An H atom (of a hydroxyl; nearest O at 1.005 and 1.59 Å; its O has Zn at 1.91 Å (which has 4 O), Zn at 2.03 Å (4 O)) at interstitial H (charge -1; as a hydroxyl; nearest metals Zn at 2.4 Å, Zn at 2.4 Å, Ga at 2.6 Å, In at 2.9 Å and In at 3.5 Å) in amorphous InGaZnO4 with a low mass density of 5.24 g cm⁻³ was studied in r²SCAN (remark: such values missed their lab check, which had only other elements; a learned potential made the glass; it may ionize in a larger cell; metals trap two of the electrons, and in HSE06 such forms are almost never as stable as charge +1), where its quadrupole coupling C_Q of ²H equals 0.184 MHz and its field-gradient asymmetry η equals 0.07.